DFT results

LAK on r²SCAN geometries predicts that an O atom (bonded to 3 In and 1 Zn; 3.00 Å from the defect) at an O vacancy holding two H (charge 0; as two H on metals; the missing O was bonded to 3 In and 1 Zn; nearest metals Zn at 1.9 Å, In at 2.1 Å, In at 2.2 Å, In at 2.7 Å and Zn at 3.2 Å) in amorphous In-Zn mixed oxide with a molar In-to-Zn ratio of 1:1 (remark: such values missed their lab check; a learned potential made the glass) has a nuclear quadrupole coupling constant C_Q of ¹⁷O of -2.61 MHz.

LAK on r²SCAN geometries gives an O atom (bonded to 2 Ga and 1 Zn; 2.67 Å from the defect) at an O vacancy holding one H (charge +1; as H on metal; the missing O was bonded to 1 In and 2 Zn; nearest metals Zn at 1.8 Å, In at 2.2 Å, Zn at 2.9 Å, Ga at 3.1 Å and Ga at 3.2 Å) in low-density non-crystalline InGaZnO4 (mass density 5.24 g/cm³) (remark: such values missed their lab check; a learned potential made the glass) a nuclear quadrupole coupling constant C_Q of ¹⁷O of -4.41 MHz.

LAK on r²SCAN geometries gives an O atom (of a hydroxyl; neighbours Zn at 2.05 Å (which has 5 O), Zn at 2.11 Å (5 O), In at 2.23 Å (5 O); H at 0.976 Å; 0.98 Å from the defect) at interstitial H (charge -1; as a hydroxyl; nearest metals Zn at 2.5 Å, Zn at 2.6 Å, Ga at 2.7 Å, In at 2.8 Å and Ga at 3.0 Å) in amorphous In-Ga-Zn-O (In:Ga:Zn = 2:1:1) (remark: such values missed their lab check; a learned potential made the glass; the structure isn't a minimum in HSE06; metals trap two of the electrons, and in HSE06 such forms are almost never as stable as charge +1; includes a lasting rearrangement of the glass) a nuclear quadrupole coupling constant C_Q of ¹⁷O of -5.75 MHz and an EFG asymmetry parameter η of 0.43.

LAK on r²SCAN geometries gives an O atom (bonded to 3 In and 1 Zn; 3.92 Å from the defect) at interstitial H (charge +1; as a hydroxyl; nearest metals Ga at 2.5 Å, In at 2.5 Å, In at 2.6 Å, Ga at 2.7 Å and In at 2.8 Å) in amorphous In-Ga-Zn-O (In:Ga:Zn = 4:2:3) (remark: such values missed their lab check; a learned potential made the glass) a nuclear quadrupole coupling constant C_Q of ¹⁷O of 1.86 MHz.